We ran HSE06 on LaPtCu2 [#160] (constrained to the LaNiCu2 lattice) and found that its lowest zone-center optical phonon frequency (negative if imaginary) is 88.58 cm⁻¹.

When Y6AlGaSe4 [#12] (under biaxial strain of +1.5% in the (001) plane, other dimensions fixed) is calculated with HSE06, the calculated band gap is 0.0 eV.

When TaIr3 [#194] is calculated with PBEsol, the E_f is -0.7 eV atom⁻¹.

When TiPdSi [P-6m2] is calculated with PBEsol, the product of resistivity and electron mean free path, averaged over directions is 15.58 10⁻¹⁶ Ω m², the bulk resistivity × MFP, basal plane is 28.80 10⁻¹⁶ Ω m², the c-axis resistivity–mean free path product is 8.125 10⁻¹⁶ Ω m², the Poisson's ratio (Voigt–Reuss–Hill average) is 0.319, the longitudinal sound velocity v_l (polycrystalline) is 6.242 km/s and the S-wave velocity of the polycrystalline material is 3.220 km/s.